Computed values

At the PBEsol ΔSCF on r2SCAN+rVV10 geometries level, an F atom (bonded to C; one of 6 alike) of intact adsorbed hexafluoroacetylacetone (enol) on bare Ta(110) (coverage 0.81 per nm²) (remark: not checked against measurements) shows a core-level F 1s binding-energy shift (relative to F bonded to C in gaseous Hhfac, a mean over 6 such atoms, after adding the adsorbate-free surface's work function) of -1.89 eV.
According to r2SCAN+rVV10, the reaction I* + H* → HI(g) (recombinative desorption) at an adatom and the nearest rest atom (Si-I and Si-H) on otherwise clean Si(111)-2×2 with adatoms (1.54 nm² cell) has a zero-point energy correction to the reaction energy to the separated products of -0.11 eV.